Simulation summary

| Compound | Symmetry | System | Functional | N(E) within ~0.2 eV of E<sub>F</sub> [states/eV per atom] |
|---|---|---|---|---|
| Ru3Rh | Cmcm | (001) surface, 4.3 Å film | DFT-PBEsol | 1.445 |